HSE06 on r2SCAN geometries predicts that an H atom (of a hydroxyl; nearest O at 0.974 and 2.18 Å; its O has Ga at 2.04 Å (which has 5 O), Ga at 2.07 Å (5 O), Zn at 2.13 Å (5 O)) at interstitial H (charge +1; as a hydroxyl; nearest metals Ga at 2.3 Å, Zn at 2.4 Å, Ga at 2.5 Å, Ga at 2.9 Å and In at 3.3 Å) in amorphous In-Ga-Zn-O (In:Ga:Zn = 2:1:2) (remark: such values missed their lab check, which had only other elements; a learned potential made the glass; includes a lasting rearrangement of the glass) has a ²H quadrupolar coupling constant (C_Q) of 0.274 MHz and an EFG asymmetry parameter η of 0.04.
HSE06 on r2SCAN geometries gives an H atom (of a hydroxyl; nearest O at 1.060 and 1.36 Å; its O has Zn at 1.94 Å (which has 4 O), Zn at 2.10 Å (5 O), In at 2.21 Å (5 O)) at interstitial H (charge -1; as a hydroxyl; nearest metals Zn at 2.1 Å, Zn at 2.3 Å, Ga at 2.3 Å, In at 2.7 Å and In at 3.0 Å) in amorphous In-Ga-Zn-O (In:Ga:Zn = 2:1:1) (remark: such values missed their lab check, which had only other elements; a learned potential made the glass; it may ionize in a larger cell; metals trap two of the electrons, and in HSE06 such forms are almost never as stable as charge +1) a ²H quadrupolar coupling constant (C_Q) of 0.095 MHz and an EFG asymmetry parameter η of 0.16.